First-principles data

r2SCAN run on ZrIn3 (I4/mmm) finished: volume = 22.4 Å³/atom
HSE06 run on Pd-Au-In compound PdAuIn₂ (P3̄m1), (0001)-plane biaxial strain: +3% finished: volume = 22.4 Å³/atom
MS2 run on Ca₂Au₃Si (calcium gold silicide) (R3̄m) finished: volume = 19.8 Å³/atom
PBEsol run on Cu-Ir-Ga compound CuIrGa₂ (Fm3̄m) finished: volume = 13.6 Å³/atom
r2SCAN run on Rb₄AgH₅ (rubidium silver hydride) (R3̄m) finished: volume = 21.9 Å³/atom
HSE06 run on Cu₂HgSiSe₄ (I4̄2m), (001)-plane biaxial strain: -1.5% finished: volume = 22.5 Å³/atom
PET-MAD-S 1.6 (machine-learned potential) run on ordered ZnSi₀.₂₅Ge₀.₇₅N₂ (P1) finished: volume = 11.1 Å³/atom
PBEsol run on Ag₂CdSnS₂Se₂ (Fmm2) finished: volume = 25.4 Å³/atom